2H-LaBr<sub>2</sub> by r2SCAN+rVV10 -> formation energy per atom -2.06 eV/atom
Hf5Si3 [P63/mcm] by PBE -> formation energy per atom -0.74 eV/atom [measured: formation enthalpy = -559 kJ/mol, or -0.724 eV/atom (298 K)]
KMoOF2 [P4/mmm] by r2SCAN -> formation energy per atom -2.32 eV/atom
NaTaO<sub>2</sub>(TeO<sub>3</sub>) [C2/m] by r2SCAN -> formation energy per atom -2.15 eV/atom
(S2OF2)(CF4) [P1] by r2SCAN+D3 -> formation energy per atom -1.51 eV/atom
Sc<sub>2</sub>Be<sub>17</sub> [R-3m] by PBE -> formation energy per atom -0.18 eV/atom
Nd<sub>3</sub>Pt<sub>4</sub>Al<sub>4</sub> [Immm] by PBE -> formation energy per atom -1.07 eV/atom
K3Ag3As2 [R-3m] by HSEsol -> formation energy per atom -0.40 eV/atom
Zr<sub>2</sub>FeP<sub>2</sub> [P6<sub>3</sub>/mmc] by r2SCAN -> formation energy per atom -1.14 eV/atom
K<sub>2</sub>CuAuCl<sub>6</sub> [I4/m] by HSEsol -> formation energy per atom -1.15 eV/atom
Fe5HfS8 [R-3m] by r2SCAN -> formation energy per atom -0.78 eV/atom
V2TcSi [F-43m] by r2SCAN -> formation energy per atom -0.52 eV/atom